rutile TiO2 with 1 Er for Ti and 1 interstitial H in 8 formula units, lowest arrangement found, stress-free, space group P1, the ideal rutile cell's axes a ≤ b; DFT (PBEsol) (remark: not checked against measurements; undoped rutile TiO2 comes out much too soft; includes local shifts around the defects); mean polar displacement of Ti along a 0.080 Å; mean polar displacement of Ti along b 0.047 Å; mean polar displacement of Ti along c 0.014 Å
a free-standing (001) film of 6 cation layers cut from polar orthorhombic (Pca21) ZrO2, polar axis c, with 1 H2O taken up on each face and 1 × (H⁺ taken off on the positive face and H⁺ added on the negative face) per 27 Å² cell; LDA on r²SCAN+rVV10 geometries (remark: not checked against measurements; sensitive to the arrangement of H); vacuum level at the polarization's positive face minus that at its negative face 1.05 eV
clean Ru(0001) surface, reaction [C5H14NSi]* + AlMe3 → Me* + [C5H14NSi]AlMe2* (AlMe3 = trimethylaluminium) at a full inhibitor layer of (dimethylamino)trimethylsilane (bound by SiMe3(NMe2) → SiC5H14N* + ½ H2; 1.9 per nm²), 1.57 nm² cell, gas at 10 Pa; transition-state theory on optB88-vdW//r²SCAN+rVV10 (remark: not checked against measurements; an unconfirmed saddle; with estimated vibrations); log10 of the rate constant of the reaction from the adsorbed state in s⁻¹ (250 °C) -1.6
Si(CH₃)₃ + OH abstraction channel of the gas-phase O + SiH(CH₃)₃ reaction; transition-state theory with Eckart tunneling on ωB97M-V//ωB97X-D3(BJ) (remark: a lower saddle may exist); log10 of the rate constant in cm³ molecule⁻¹ s⁻¹ (100 °C, high-pressure limit) -10.6; log10 of the rate constant in cm³ molecule⁻¹ s⁻¹ (200 °C, high-pressure limit) -10.7; log10 of the rate constant in cm³ molecule⁻¹ s⁻¹ (300 °C, high-pressure limit) -10.7; log10 of the rate constant in cm³ molecule⁻¹ s⁻¹ (400 °C, high-pressure limit) -10.8
wurtzite ZnO in P6₃mc, No. 186, N_O, charge -1, no free-carrier scattering, 1e20 defects/cm³; r²SCAN + T-matrix and Boltzmann transport (remark: this method missed its lab check on dopants that give free carriers; the defect's scattering is probably a little low); mean phonon-defect scattering rate from the force-constant change alone (1.5 THz) 0.30 ns⁻¹; mean phonon-defect scattering rate from the force-constant change alone (2 THz) 0.84 ns⁻¹; mean phonon-defect scattering rate from the force-constant change alone (3 THz) 11 ns⁻¹; mean phonon-defect scattering rate from the force-constant change alone (4 THz) 7.2 ns⁻¹
Sn_Nb defect 4.1 Å beneath the Si-terminated (101̄2) surface of NbSi₂; r²SCAN+rVV10 on rescaled rev-vdW-DF2 geometries (remark: the same calculation in rev-vdW-DF2 missed its lab check on pure metals); substitution energy (Sn taken from solid α-Sn, Nb returned to solid Nb) 4.91 eV
pristine RuAl (110) facet, surface Ru atom (bonded to H, 6 Al and 4 Ru, and to Si of the adsorbate; 0.2 Å above the adsorbate-free surface's top heavy atom) beside reacted SiH(NMe2)3 (split into C6H18N3Si (on Ru) and H (on Ru)), coverage 1.00 per nm²; r²SCAN on r²SCAN+rVV10 geometries (remark: other products may be lower); Bader charge of Ru (ground state) -1.81 e; Bader charge of Ru (with the core hole, counting its charge) -1.71 e
baddeleyite-type HfO₂, Cu_Hf, charge -1, spin 1, about C1 symmetry, nucleus: O with 1 Cu at 1.92 Å and 2 Hf at 2.03 to 2.10 Å, 1.92 Å from the atom with the most spin, mean of 2 alike; HSE06 hybrid DFT (remark: the ground state is unsure); principal ¹⁷O hyperfine value (smallest in size) -19.1 MHz; principal ¹⁷O hyperfine value (middle in size) -20.0 MHz; principal ¹⁷O hyperfine value (largest in size) -62.9 MHz; core-polarization part of the isotropic ¹⁷O hyperfine coupling 12.0 MHz
single Al adatom on a free-standing pristine 1H-MoS₂ monolayer; RPBE on r²SCAN+rVV10 geometries (remark: not checked against measurements); barrier to pass through the sheet from where it lands 3.80 eV
α-GeTe, K_Ge, with the pure elements as reservoirs; rev-vdW-DF2 with HSE06 band edges (remark: not checked against measurements); formation energy with Fermi level in mid gap -1.25 eV; most stable charge with Fermi level in mid gap -1 e
wurtzite AlN alloyed with B and La at 4.17% and 4.17% of the cation sites, respectively, stress-free, one quasi-random Al44B2La2N48 cell, single domain; r2SCAN meta-GGA (remark: not checked against measurements); elastic constant C11 368 GPa; elastic constant C12 137 GPa; elastic constant C13 109 GPa; elastic constant C33 365 GPa; elastic constant C44 109 GPa
CaF2-type CoSi₂, r2SCAN structure; LAK; ballistic conductance per area (across the (001) plane) 0.780 ×10¹⁵ S/m²; ballistic conductance per area (across the (110) plane) 0.794 ×10¹⁵ S/m²; ballistic conductance per area (across the (111) plane) 0.819 ×10¹⁵ S/m²
Σ7 (321)[-111] symmetric tilt grain boundary in diamond-cubic Si; DFT (PBEsol) (remark: not checked against measurements); work of separation 2.48 J/m²
Ag(111) bearing 0.9 terrace Br per nm², etch step *AgBr + *Br → AgBr2(g) (the Ag is an adatom, and takes Br from the terrace), 1.15 nm² cell; transition-state theory on rev-vdW-DF2//r²SCAN+rVV10 (remark: not checked against measurements; the products lie above the transition state); log10 of the rate constant of crossing the barrier in s⁻¹ (25 °C) 11.4; log10 of the rate constant of crossing the barrier in s⁻¹ (250 °C) 11.8; log10 of the rate constant of crossing the barrier in s⁻¹ (600 °C) 12.1
perovskite BaZrO3, (001) film at +2% biaxial strain, space group Fmmm, pseudocubic axes a ≤ b; DFT-LDA (remark: the same calculation in r2SCAN+rVV10 missed its lab check; its symmetry isn't settled; r2SCAN+rVV10 missed a lab check of how strain shifts anatase's soft mode); soft-mode frequency along a 102 cm-1; soft-mode frequency along b 87 cm-1; soft-mode frequency along c 105 cm-1; soft-mode share of the ionic permittivity along a 0.68; soft-mode share of the ionic permittivity along b 0.78; soft-mode share of the ionic permittivity along c 0.50
a-Si₃N₄ surface bearing 4.3 NH₂ groups and 4.3 NH groups per nm², reaction Ru(C6H6)(chd) → Ru(C6H6)* + chd (Ru(C6H6)(chd) = (benzene)(1,3-cyclohexadiene)ruthenium) at a full inhibitor layer of acetic acid (bound by AcOH + NH2* → C2H3O2* + NH3; 4.3 per nm²), less one molecule per cell,, 1.16 nm² cell; rev-vdW-DF2//r²SCAN+rVV10 (remark: not checked against measurements; its edge-sharing tetrahedra may be unusually reactive; one patch of a glass that a learned potential made; the slab has a lower form); reaction energy (from the separated reactants to the separated products) 1.94 eV
Pt in Fm-3m, B migration by the interstitial mechanism, under 1 bar each of B2H6 and H2, as if the solution stayed dilute and no compound formed; RPBE + harmonic transition-state theory on rescaled r²SCAN geometries and vibrations (remark: the same calculation in r2SCAN missed its lab check on diffusivities; run without spin, though r2SCAN would give the crystal moments; beyond the dilute limit, so only a formal value); log10 of the permeability in atoms/(m s) (100 °C) 18.5; log10 of the permeability in atoms/(m s) (400 °C) 22.7; log10 of the permeability in atoms/(m s) (800 °C) 24.7
Mo(110) with an adatom, reaction Mo* + 6 CO(g) → Mo(CO)6(g) at the added Mo atom (originally bonded to 4 Mo), 1.75 nm² cell; r²SCAN+rVV10 (remark: not checked against measurements); overall reaction energy per atom removed -6.19 eV
clean W(110) surface, surface W atom (bonded to 10 W, and to C and Pt of the adsorbate; 0.1 Å above the adsorbate-free surface's top heavy atom) beside reacted Pt(MeCp)Me3 (split into C8H13Pt (on W) and CH3 (on W)), coverage 0.88 per nm²; PBEsol ΔSCF on r²SCAN+rVV10 geometries (remark: its lab check passed, but had no case like this; other products may be lower); core-level W 4f7/2 binding energy (from the Fermi level, calibrated to one measured line) 31.44 eV; core-level W 4f7/2 binding-energy shift (relative to the substrate's own line) 0.05 eV
iodine transfer from adsorbed SiBr₃I to the Si-terminated (101̄1) surface of hexagonal MoSi₂ to form adsorbed SiBr₃; optB88-vdW//rev-vdW-DF2 (remark: not checked against measurements; the surface itself rearranges); reaction energy (each species adsorbed separately) -1.15 eV
gas-phase dissociation SiH3CH2SiH2Me → SiH3CHSiH2CH3 + H, parent molecule: 1,3-disilabutane; r²SCAN-D4//ωB97X-D3(BJ) (remark: not checked against measurements); bond dissociation energy at 0 K 3.98 eV
low-density amorphous InGaZnO₄ (mass density 5.53 g/cm³) containing an H_i defect, 168-atom sample no. 8; r2SCAN meta-GGA (remark: a learned potential made the glass; the activation energy is too high, to judge by measurements); long-range migration barrier from the deepest site (charge +1) 1.42 eV
a-SiO₂ with a surface OH coverage of 4.1 per nm², reaction O-H* + Hf(NMe2)4 → O-Hf(NMe2)3* + HNMe2 (Hf(NMe2)4 = tetrakis(dimethylamido)hafnium) at a full inhibitor layer of 1,2,4-triazole (bound by triazole + OH* → C2H2N3* + H2O; 3.4 per nm²), less one molecule per cell,, 1.45 nm² cell; HSE06-D3(BJ)//r²SCAN+rVV10 (remark: not checked against measurements; from a constrained structure, not a true saddle; one patch of a glass that a learned potential made; the slab has a lower form); transition-state energy (relative to the separated reactants) -1.34 eV
gaseous Mo(N(CH3)2)Cl4; ωB97M-V//ωB97X-D3(BJ); ground-state spin multiplicity 2